{"formula": "La32CTe23", "sg": "I-4", "case": "no spin", "xc": "r2SCAN+rVV10", "calculated Eg [eV]": 0.00}
{"formula": "MgS₂O₇", "sg": "Pa3̄, cubic", "xc": "r2SCAN", "magnetic moment per atom [μ_B/atom]": 0.00}
{"formula": "Cu₃₁YO₄₈", "sg": "R3, rhombohedral", "xc": "r2SCAN+U", "bulk elastic modulus [GPa]": 177}
{"formula": "PaFrO₃", "sg": "Pm3̄m, cubic", "xc": "r2SCAN+rVV10", "atomic volume [A^3/atom]": 17.6}